First-principles data

In2SSe2Te [No. 8], (1+1) SL by AFQMC => cohesive energy 3.051 eV/atom
Bi2Cl2O4PbSn [No. 38] by DFT-PBEsol => volume 19 Å³ per atom
NbTlZn2 [No. 123] by DFT-HSE06 (remark: doubtful: it includes the strain energy of another functional's geometry) => formation energy 0.0 eV per atom
Mg2YGe2 [I4/mmm] by DFT-r2SCAN => formation energy -0.5 eV per atom